DFT results

| compound | symmetry | system | theory | remark | result |
|---|---|---|---|---|---|
| reactant complex of the gas-phase ligand exchange Ni(CH2CHCH2)Cp + In(CH3)3 → Ni(CH3)Cp + In(CH2CHCH2)(CH3)2 | - | multiplicity = 1 | ωB97X-D3(BJ) | - | In–C separation for the bond created by the reaction 3.44 Å; Mayer bond order of the In–C bond formed in the reaction 0.00 |
| H₂* → 2 H* on O-precovered Ir(211) (9.1 O/nm²) | - | A = 1.09 nm² | r2SCAN+rVV10//rev-vdW-DF2 | the same calculation in rev-vdW-DF2 missed its lab check on clean surfaces' barriers; the layer rearranges into a lower form than its reference; the layer has a lower arrangement that the search missed; the search may have missed a lower arrangement of the layer; the saddle is mainly another motion than the bond's breaking; the top lies below the separated reactants or products | reverse activation barrier from the separately adsorbed products 1.08 eV |
| unsupported (110) nanosheet comprising 6 cationic layers of t-ZrO₂ (P42/nmc) | - | indices for (a, b, c) = (3.6, 3.6, 5.2) Å, 2 HF(ads) per 26 Å² on each side | r2SCAN+rVV10 | not checked against measurements; the bare film is only metastable; it may have no barrier to the lower form; only metastable | reaction energy per HF taken up by the bare film (negative if exothermic) -2.592 eV |
| low-quartz SiO₂(0001) with 2.8 HCl per nm² in addition to 9.7 geminal silanols per nm² | - | one impact of a neutral 50 eV Ar atom, incident along the normal, on a line that passes 1.88 Å from Cl 2.1 Å above the top and 0.48 Å from H 0.6 Å above the top, slab at 0 K, depths below the host's highest atom, negative above it | r2SCAN molecular dynamics | the total energy wasn't well conserved; one trajectory, not a mean | potential energy gain after 0.8 fs -0.01 eV; potential energy gain after 5 fs 0.03 eV; potential energy gain after 9.2 fs 0.40 eV; potential energy gain after 13.4 fs 1.80 eV; potential energy gain after 17.6 fs 4.05 eV; potential energy gain after 22 fs 5.03 eV |
| La₂Si₂O₇ in the amorphous state | - | reaction Si-O + NH3 → Si-NH2 + H-O of one molecule with one Si-O bond, for the bond with the lowest-energy transition state found | rev-vdW-DF2 on r2SCAN+rVV10 geometries | barely checked against measurements; a learned potential made the glass; probably about 0.2 eV too low, to judge by coupled cluster on molecules; the search is unsure in glasses with a metal; includes the molecule's move from another atom, where it may react more easily | activation energy relative to the molecule's lowest-energy state next to the bond 0.89 eV |
| solid Dy(hfac)3(C4H6N2)2 (C4H6N2 has SMILES Cn1ccnc1) | - | C2/c molecular crystal, primitive cell of 2 formula units, disorder represented by an ordered model | r2SCAN-D4//rev-vdW-DF2 | the same calculation in rev-vdW-DF2 missed its lab check on differences between like compounds; melting and decomposition are ignored; this method overstates metal-organics' vapor pressures, on average over tenfold; the volume may be wrong, to judge by measurements; a very soft mode may overstate the entropy and pressure | base-10 logarithm of the vapor pressure in Pa at 25 °C -4.3; base-10 logarithm of the vapor pressure in Pa at 75 °C -0.4; base-10 logarithm of the vapor pressure in Pa at 125 °C 2.5; base-10 logarithm of the vapor pressure in Pa at 175 °C 4.7; temperature for a sublimation pressure of 1 Torr 391 K |
| In-Zn-O in the amorphous phase (In:Zn at. ratio 1:1) | - | O atom (bonded to 3 In and 1 Zn at 2.00 to 2.25 Å), quenched structure 5, no defects | HSE06 on r2SCAN geometries | such values missed their lab check; a learned potential made the glass | electric quadrupole coupling constant C_Q of the O-17 nucleus -2.89 MHz |
| 2H-tungsten diselenide | - | N-for-Se substitution, total magnetic moment 1 μB for q = 0 and 0 μB for q = -1 | DFT-HSE06 | such energies were too low in their lab check | vertical emission energy for radiative capture of an electron by the defect in charge state 0 1.07 eV; vertical photoionisation energy for electron release from charge state -1 1.13 eV; vertical emission energy for radiative capture of a hole by the defect in charge state -1 0.31 eV; E_abs for hole photoemission to the valence band from q = 0 (vertical) 0.36 eV |
| tetragonal strontium titanate | I4/mcm | Ag-for-Ti substitution, total magnetic moment 1 μB for q = -2 and 0 μB for q = -3 | DD-r2SCAN + one-dimensional multiphonon theory with HSE06 coupling | depends on the cell's size; may include a distortion of the host itself; such values missed their lab check badly, and real capture can be far faster | direct multiphonon-emission cross section for conduction-band electron capture at 300 K, q = -2 6.1e-16 cm² |
| antipolar Pbca HfO₂ co-doped with 6.25% Y and 6.25% Gd on the cation sublattice and charge-compensated by 3.12% vacancies on the O sublattice | - | fully relaxed Hf₂₈Y₂Gd₂O₆₂ supercell, one special quasi-random structure | r2SCAN+rVV10 | not checked against measurements | E − E_Pca2_1 -7.2 meV per formula unit |
| rock salt magnesium oxide | - | Ti-for-Mg substitution complexed with a H interstitial defect, charge -1, spin 1, about C3v symmetry, nucleus: O with 6 Mg at 2.09 to 2.12 Å, 3.61 Å from the atom with the most spin, mean of 3 alike | r2SCAN on HSE06 geometries | - | quadrupolar coupling constant χ of oxygen-17 0.12 MHz; N↑ − N↓ in the atom's Voronoi cell 0.003 electrons |
| MgCl2(10-14) | - | reaction Mg(SCH3)* + Cl* → Mg vacancy + MgCl(SCH3)(g) at a top Mg atom (originally bonded to 5 Cl), 1.56 nm² cell | HSE06-D3(BJ)//r2SCAN+rVV10 | not checked against measurements | energy change on desorption of the etch product 3.82 eV |